First-principles data

| crystal | space group | case | functional | remark | result |
|---|---|---|---|---|---|
| CoRh2W | - | (100)-oriented film, about 8 Å thick ({0001} on the underlying hexagonal axes), with Ir for the outermost Co | rev-vdW-DF2 | - | net magnetization 0.14 μB/atom |
| BiSrLi (100) | P4/nmm | 7.2 Å film | HSE | - | EA 2.36 eV |
| PtTa3 | Pm-3n | - | MACE-MPA-0 (machine-learned potential) | - | longitudinal wave velocity of the polycrystalline aggregate 4.982 km s⁻¹; S-wave velocity of the polycrystalline material 2.421 km s⁻¹; θD from the mean sound velocity 314.5 K |
| ordered ScSe0.75S0.25 | Cmmm | neutral Se-site vacancy (V_Se) (site 1 of 2), 32-atom cell | r²SCAN | - | mean density of states in a window of roughly ±0.4 eV centred on EF 0.511 states/eV per atom |
| γ-GaSe | - | Mo-on-Se substitution (Mo_Se) (site 2 of 2), 1 in 14 | LDA | doubtful: the moment doesn't fit the electron count, so bands are partly filled on this k-mesh | net spin magnetization integrated over the cell 2.38 Bohr magnetons; largest single-site spin moment (m_max) 1.859 Bohr magnetons |
| SrCaO2 | P4/mmm | N substituting for O (next to 2 Ca and 4 Sr), 1 in 16 | r²SCAN | doubtful | largest single-site spin moment (m_max) 0.816 Bohr magnetons |
| CaP4 (010) | P2_1/c | 5.2 Å film | HSE | - | calculated energy gap 1.11 eV |
| Cu4HfY | P4/mmm | - | PET-OMAD-S (machine-learned potential) | - | ΔEf -0.15 eV/atom |
| NiBaSb (001) | P2_13 | 6.8 Å film | HSE | doubtful: it includes the strain energy of another functional's geometry | surface formation energy 0.54 J m-2 |
| BaCdAsF | P4/nmm | (100) surface, 8.8 Å film | LDA | - | EA 2.88 eV |
| Ga2Al5As7 | Cm | neutral As interstitial, 42-atom cell, from the pure elements | HSE | doubtful: it includes the strain energy of another functional's geometry | formation enthalpy 3.67 eV |
| InCu3O6 | C2/m | - | HSE | - | mean density of states in a window of roughly ±0.4 eV centred on EF 0.004 states/eV per atom; largest single-site spin moment (m_max) 1.087 Bohr magnetons |
| SnZn3Y4 | R-3m | - | GGA-PBEsol | - | ΔEf -0.48 eV/atom |
| La2GeI2 | R-3m | two-dimensional crystal, 1 layer | rev-vdW-DF2 | - | average nearest-neighbor distance ⟨dNN⟩ 3.161 Å; thickness between the outermost atoms 7.479 Å; lattice parameter along the a axis 4.454 Å |
| Zn4MgSe4Te (010) | Cm | 8.2 Å film | GGA-PBEsol | - | surface formation energy 0.39 J m-2 |
| MoAl5 | R-3c | Bi substituting for Al (next to 10 Al and 2 Mo), 2.5% Bi | r²SCAN | - | lattice parameter along the a axis 4.933 Å; unit-cell edge length c 26.36 Å; average distance from the dopant site to its 12 nearest neighbors 2.902 Å; atomic volume change ΔΩ/Ω0 1.899 % |